Calculations on an O atom (bonded to 3 In and 1 Zn; 3.20 Å from the defect) at an O vacancy with one H 3.0 Å away (charge -1; as H on metal; the missing O was bonded to 1 In, 1 Ga and 1 Zn; the metals nearest to the vacant site are Zn at 1.6 Å, In at 2.0 Å, Ga at 2.5 Å, Zn at 3.1 Å and Zn at 3.5 Å) in amorphous InGaZnO4 cooled from the melt at 270 K/ps with LAK on r2SCAN geometries (remark: such values missed their lab check; a learned potential made the glass; it may ionize in a larger cell; metals trap two of the electrons, and in HSE06 such forms are almost never as stable as charge +1; includes a lasting rearrangement of the glass) yield a quadrupole coupling C_Q of ¹⁷O of -1.33 MHz.
Calculations on an O atom (bonded to 1 In and 2 Ga at 1.83 to 2.11 Å) in amorphous multicomponent oxide with In, Ga and Zn cations in a mole ratio of 3:1:1 (melt-quench model no. 5, without defects) with r2SCAN with semicore states (remark: such values missed their lab check; a learned potential made the glass) yield a quadrupole coupling C_Q of ¹⁷O of 4.77 MHz.